DFT results

We ran r²SCAN on orthorhombic Ba4Au2BiP (barium gold bismuth phosphide) [Pmmm, #47] and found that its enthalpy of formation is -1.0 eV atom⁻¹.